Simulation summary

PET-MAD-S 1.6 (machine-learned potential) run on Ag1 Li1 Mo1 O4 (I-4) finished: GH = 10.41 GPa, Young's modulus (Voigt–Reuss–Hill average) = 28.88 GPa, elastic stiffness constant C11 = 52.38 GPa, elastic stiffness constant C12 = 33.99 GPa, elastic stiffness constant C13 = 39.31 GPa, elastic stiffness constant C33 = 55.70 GPa
PET-MAD-S 1.6 (machine-learned potential) run on Li2 Mg1 S2 Se2 Zr1 (P2/m) finished: GH = 33.14 GPa, Young's modulus (Voigt–Reuss–Hill average) = 81.39 GPa, highest zone-center phonon frequency of the computed cell = 363.5 1/cm, ΔH_mix relative to Li2MgZrSe4 (P2/m) and Li2MgZrS4 (P2/m) = 18.05 meV atom⁻¹, Poisson's ratio (Voigt–Reuss–Hill average) = 0.228, vL (polycrystal) = 4.988 km s⁻¹
PET-OMAD-S (machine-learned potential) run on HfSi3Ge3C7 (Cm) finished: GH = 107.8 GPa, Young's modulus (Voigt–Reuss–Hill average) = 270.1 GPa, highest zone-center phonon frequency of the computed cell = 841.4 1/cm, ΔH_mix relative to HfSi6C7 (Imm2) and HfGe6C7 (Imm2) = 7.953 meV atom⁻¹, Poisson's ratio (Voigt–Reuss–Hill average) = 0.253, vL (polycrystal) = 7.559 km s⁻¹
PET-OMAD-S (machine-learned potential) run on As1 In4 P1 Sb2 (I-4) finished: GH = 22.50 GPa, Young's modulus (Voigt–Reuss–Hill average) = 58.36 GPa, highest zone-center phonon frequency of the computed cell = 298.5 1/cm, ΔH_mix relative to In2PSb (I-42d) and In2AsSb (I-42d) = 0.573 meV atom⁻¹, Poisson's ratio (Voigt–Reuss–Hill average) = 0.297, theoretical Vickers hardness (Hv, empirical model) = 3.397 GPa
EAM (force field) run on Al2 Co1 Cu1 (Fm-3m) finished: GH = 21.03 GPa, Young's modulus (Voigt–Reuss–Hill average) = 58.00 GPa, elastic stiffness constant C11 = 81.93 GPa, elastic stiffness constant C12 = 78.79 GPa, elastic stiffness constant C44 = 62.73 GPa, Poisson's ratio (Voigt–Reuss–Hill average) = 0.379
DFT-HSE06 run on Nb1 Rb3 S2 Te2 (Fmm2) finished: GH = 5.46 GPa, Young's modulus (Voigt–Reuss–Hill average) = 14.28 GPa, Poisson's ratio (Voigt–Reuss–Hill average) = 0.307, vL (polycrystal) = 2.369 km s⁻¹, vt (polycrystal) = 1.251 km s⁻¹, Debye temperature from elastic constants = 122.0 K
GFN1-xTB (tight binding) run on Bi4 In1 Te7 (P-3m1) finished: GH = 19.53 GPa, Young's modulus (Voigt–Reuss–Hill average) = 53.93 GPa, elastic stiffness constant C11 = 105.7 GPa, elastic stiffness constant C12 = 42.70 GPa, elastic stiffness constant C13 = 73.18 GPa, elastic stiffness constant C33 = 99.47 GPa
DFT-PBEsol run on As5 B1 Ga2 In2 (I-4m2) finished: GH = 35.18 GPa, Young's modulus (Voigt–Reuss–Hill average) = 90.32 GPa, elastic stiffness constant C11 = 114.6 GPa, elastic stiffness constant C12 = 38.21 GPa, elastic stiffness constant C13 = 51.83 GPa, elastic stiffness constant C33 = 114.6 GPa
DFT-PBEsol run on NaGaSi (P63/mmc) finished: GH = 26.51 GPa, Young's modulus (Voigt–Reuss–Hill average) = 64.79 GPa, elastic stiffness constant C11 = 148.2 GPa, elastic stiffness constant C12 = 40.80 GPa, elastic stiffness constant C13 = 6.87 GPa
PET-MAD-S 1.6 (machine-learned potential) run on Au3 Ga2 Pd3 (P-62m) finished: GH = 32.65 GPa, Young's modulus (Voigt–Reuss–Hill average) = 90.46 GPa, elastic stiffness constant C11 = 181.6 GPa, elastic stiffness constant C12 = 119.7 GPa, elastic stiffness constant C13 = 117.9 GPa, elastic stiffness constant C33 = 134.8 GPa
rigid-ion Morse (force field) run on O8 Si3 Ti1 (Immm) finished: GH = 130.8 GPa, Young's modulus (Voigt–Reuss–Hill average) = 339.2 GPa, ΔH_mix relative to TiO2 (P42/mnm) and SiO2 (P42/mnm) = 42.79 meV atom⁻¹, Poisson's ratio (Voigt–Reuss–Hill average) = 0.297, vL (polycrystal) = 10.56 km s⁻¹, vt (polycrystal) = 5.678 km s⁻¹
PET-OMat-S (machine-learned potential) run on Fe2 Hf4 Pd1 Pt1 Sb4 (I-4) finished: GH = 67.85 GPa, Young's modulus (Voigt–Reuss–Hill average) = 174.5 GPa, highest zone-center phonon frequency of the computed cell = 249.3 1/cm, ΔH_mix relative to Hf2FePtSb2 (I-42d) and Hf2FePdSb2 (I-42d) = 0.063 meV atom⁻¹, Poisson's ratio (Voigt–Reuss–Hill average) = 0.286, vL (polycrystal) = 4.511 km s⁻¹
MACE-MPA-0 (machine-learned potential) run on Ag2 Au1 Ga4 Sr1 (I4/mmm) finished: GH = 12.96 GPa, Young's modulus (Voigt–Reuss–Hill average) = 36.04 GPa, highest zone-center phonon frequency of the computed cell = 162.7 1/cm, ΔH_mix relative to SrAg3Ga4 (P4/mmm) and SrAu3Ga4 (P4/mmm) = -2.832 meV atom⁻¹, Poisson's ratio (Voigt–Reuss–Hill average) = 0.391, vL (polycrystal) = 3.121 km s⁻¹
SevenNet-0+D3(BJ) (machine-learned potential) run on Al1 Cs1 H6 K1 Li1 (F-43m) finished: GH = 15.35 GPa, Young's modulus (Voigt–Reuss–Hill average) = 37.09 GPa, highest zone-center phonon frequency of the computed cell = 1555 1/cm, Poisson's ratio (Voigt–Reuss–Hill average) = 0.208, vL (polycrystal) = 3.859 km s⁻¹, vt (polycrystal) = 2.344 km s⁻¹
DFT-PBEsol run on Cd1 In1 Na1 S4 Zn1 (Cm) finished: GH = 12.16 GPa, Young's modulus (Voigt–Reuss–Hill average) = 33.50 GPa, highest zone-center phonon frequency of the computed cell = 331.6 1/cm, ΔH_mix relative to NaCd2InS4 (Cm) and NaZn2InS4 (Cm) = 1.824 meV atom⁻¹, Poisson's ratio (Voigt–Reuss–Hill average) = 0.378, vL (polycrystal) = 4.000 km s⁻¹
PET-OMat-S (machine-learned potential) run on Ag2 Ba1 In4 Rh1 (R-3m) finished: GH = 18.03 GPa, Young's modulus (Voigt–Reuss–Hill average) = 48.40 GPa, elastic stiffness constant C11 = 95.22 GPa, elastic stiffness constant C12 = 48.39 GPa, elastic stiffness constant C13 = 33.75 GPa, elastic stiffness constant C33 = 58.32 GPa
PET-MAD-S 1.6 (machine-learned potential) run on Ba1 Ga2 Pd2 Y1 (P-3m1) finished: GH = 21.30 GPa, Young's modulus (Voigt–Reuss–Hill average) = 57.44 GPa, elastic stiffness constant C11 = 108.6 GPa, elastic stiffness constant C12 = 54.97 GPa, elastic stiffness constant C13 = 48.50 GPa, elastic stiffness constant C33 = 68.21 GPa
MACE-MPA-0 (machine-learned potential) run on Au2 Sb1 Te1 (R-3m) finished: GH = 18.51 GPa, Young's modulus (Voigt–Reuss–Hill average) = 51.25 GPa, elastic stiffness constant C11 = 98.50 GPa, elastic stiffness constant C12 = 54.83 GPa, elastic stiffness constant C13 = 67.87 GPa, elastic stiffness constant C33 = 86.04 GPa
PET-OMat-S (machine-learned potential) run on Mn3 Ta1 Ti2 (P4/mmm) finished: GH = 67.40 GPa, Young's modulus (Voigt–Reuss–Hill average) = 179.5 GPa, elastic stiffness constant C11 = 320.7 GPa, elastic stiffness constant C12 = 109.8 GPa, elastic stiffness constant C13 = 106.5 GPa, elastic stiffness constant C33 = 312.4 GPa
DFT-PBEsol run on Be1 C1 N2 (I-4m2) finished: GH = 35.98 GPa, Young's modulus (Voigt–Reuss–Hill average) = 98.31 GPa, elastic stiffness constant C11 = 208.5 GPa, elastic stiffness constant C12 = 9.06 GPa, elastic stiffness constant C13 = 84.74 GPa
MACE-MPA-0+D3(BJ) (machine-learned potential) run on Al1 Ga1 Se4 Zn1 (Imma) finished: GH = 30.58 GPa, Young's modulus (Voigt–Reuss–Hill average) = 81.24 GPa, highest zone-center phonon frequency of the computed cell = 344.9 1/cm, ΔH_mix relative to ZnGa2Se4 (Fd-3m) and ZnAl2Se4 (Fd-3m) = -1.548 meV atom⁻¹, Poisson's ratio (Voigt–Reuss–Hill average) = 0.328, vL (polycrystal) = 4.733 km s⁻¹
MACE-MPA-0 (machine-learned potential) run on As8 Ca1 Ni2 Pd2 Sr3 (Cm) finished: GH = 25.17 GPa, Young's modulus (Voigt–Reuss–Hill average) = 67.25 GPa, highest zone-center phonon frequency of the computed cell = 204.9 1/cm, ΔH_mix relative to Sr2PdNiAs4 (Amm2) and Ca2PdNiAs4 (Amm2) = 3.915 meV atom⁻¹, Poisson's ratio (Voigt–Reuss–Hill average) = 0.336, vL (polycrystal) = 4.094 km s⁻¹
MACE-MPA-0 (machine-learned potential) run on In2 O6 Sn1 Sr1 (R-3) finished: GH = 43.25 GPa, Young's modulus (Voigt–Reuss–Hill average) = 111.2 GPa, elastic stiffness constant C11 = 203.1 GPa, elastic stiffness constant C12 = 79.43 GPa, elastic stiffness constant C13 = 35.34 GPa, elastic stiffness constant C33 = 116.3 GPa
Stillinger-Weber (force field) run on Cd1 Hg4 S2 Se4 Zn1 (Cm) finished: GH = 24.30 GPa, Young's modulus (Voigt–Reuss–Hill average) = 64.18 GPa, highest zone-center phonon frequency of the computed cell = 412.6 1/cm, ΔH_mix relative to CdHg2SSe2 (Cmc21) and ZnHg2SSe2 (Cmc21) = 2.397 meV atom⁻¹, Poisson's ratio (Voigt–Reuss–Hill average) = 0.320, vL (polycrystal) = 3.568 km s⁻¹
MACE-MPA-0 (machine-learned potential) run on O1 S3 Sc2 Sr1 (Cmc21) finished: GH = 33.02 GPa, Young's modulus (Voigt–Reuss–Hill average) = 84.57 GPa, highest zone-center phonon frequency of the computed cell = 461.1 1/cm, ΔH_mix relative to SrSc2O4 (Cmcm) and SrSc2S4 (Cmcm) = 67.75 meV atom⁻¹, Poisson's ratio (Voigt–Reuss–Hill average) = 0.281, vL (polycrystal) = 5.580 km s⁻¹
MEAM (force field) run on Cr2Co3Ni3 (Fmmm) finished: GH = 77.62 GPa, Young's modulus (Voigt–Reuss–Hill average) = 207.1 GPa, highest zone-center phonon frequency of the computed cell = 266.9 1/cm, ΔH_mix relative to CrNi3 (Pm-3m) and CrCo3 (Pm-3m) = -8.163 meV atom⁻¹, Poisson's ratio (Voigt–Reuss–Hill average) = 0.334, vL (polycrystal) = 6.044 km s⁻¹
PET-OMat-S (machine-learned potential) run on Ti3Rh2Pt2 (C2/m) finished: GH = 59.59 GPa, Young's modulus (Voigt–Reuss–Hill average) = 161.6 GPa, Poisson's ratio (Voigt–Reuss–Hill average) = 0.356, vL (polycrystal) = 4.824 km s⁻¹, vt (polycrystal) = 2.281 km s⁻¹, Debye temperature from elastic constants = 307.7 K
PET-OMat-S (machine-learned potential) run on Co1 Ru1 Sn3 Zr3 (P-62c) finished: GH = 51.66 GPa, Young's modulus (Voigt–Reuss–Hill average) = 134.7 GPa, highest zone-center phonon frequency of the computed cell = 217.3 1/cm, ΔH_mix relative to Zr3Co2Sn3 (P-62m) and Zr3Ru2Sn3 (P-62m) = 2.266 meV atom⁻¹, Poisson's ratio (Voigt–Reuss–Hill average) = 0.303, vL (polycrystal) = 4.708 km s⁻¹
PET-MAD-S 1.6+D3(BJ) (machine-learned potential) run on Mo4 Se5 Te3 (Cm) finished: GH = 32.93 GPa, Young's modulus (Voigt–Reuss–Hill average) = 78.43 GPa, Poisson's ratio (Voigt–Reuss–Hill average) = 0.191
EAM (force field) run on Al10 Cu1 Ni1 Ti2 (Pm) finished: GH = 28.88 GPa, Young's modulus (Voigt–Reuss–Hill average) = 76.93 GPa, highest zone-center phonon frequency of the computed cell = 319.7 1/cm, ΔH_mix relative to TiCuAl5 (R3m) and TiNiAl5 (R3m) = 0.500 meV atom⁻¹, Poisson's ratio (Voigt–Reuss–Hill average) = 0.332, vL (polycrystal) = 5.658 km s⁻¹
DFT-PBEsol run on Pb1 Se2 Sn3 Te2 (Cmmm) finished: GH = 29.74 GPa, Young's modulus (Voigt–Reuss–Hill average) = 74.47 GPa, highest zone-center phonon frequency of the computed cell = 135.2 1/cm, Poisson's ratio (Voigt–Reuss–Hill average) = 0.252, vL (polycrystal) = 3.610 km s⁻¹, vt (polycrystal) = 2.079 km s⁻¹
PET-MAD-S 1.6 (machine-learned potential) run on B1 Pd6 Zn2 (Fm-3m) finished: GH = 57.87 GPa, Young's modulus (Voigt–Reuss–Hill average) = 153.7 GPa, elastic stiffness constant C11 = 216.1 GPa, elastic stiffness constant C12 = 115.8 GPa, elastic stiffness constant C44 = 63.67 GPa, Poisson's ratio (Voigt–Reuss–Hill average) = 0.328